| compound | space group | case | method | remark | surface energy per unit area [J m-2] |
|---|---|---|---|---|---|
| NiAl₃ (nickel trialuminide) | C2/m | (010)-oriented surface, 4.2 Å film | EAM (force field) | - | 1.4 |
| AlBNP | Cm | (010)-oriented surface, 7.7 Å film | PBEsol | - | 0.8 |
| Sc2InAl3N6 | P31m | (10-10) surface, 14.8 Å film | PBEsol | - | 1.4 |
| ordered InP₀.₅As₀.₅ | P3m1 | (112̄0)-oriented surface, 8.4 Å film | PBE | doubtful: it includes the strain energy of another functional's geometry | 0.4 |